First-principles data

binary-encounter-Bethe (BEB) theory on G0W0 levels//ωB97X-D3(BJ) gives gaseous AlHI (name: hydridoiodoaluminium) (remark: not checked against measurements) a rate coefficient for ionization by electron impact (Maxwell–Boltzmann distribution, k_BT_e = 2 eV) of 7.1e-16 m³/s, a rate coefficient for ionization by electron impact (Maxwell–Boltzmann distribution, k_BT_e = 3 eV) of 4.6e-15 m³/s, a rate coefficient for ionization by electron impact (Maxwell–Boltzmann distribution, k_BT_e = 5 eV) of 2.4e-14 m³/s and a rate coefficient for ionization by electron impact (Maxwell–Boltzmann distribution, k_BT_e = 10 eV) of 9.6e-14 m³/s.

LAK on r2SCAN geometries predicts that an In atom (bonded to 5 O at 2.11 to 2.18 Å) in amorphous mixed oxide of indium, gallium and zinc in the atomic proportions 3:1:1 (pristine structure from quench run 8) (remark: such values missed their lab check, which had only other elements; a learned potential made the glass) has a ¹¹⁵In NQCC (C_Q) of 226 MHz.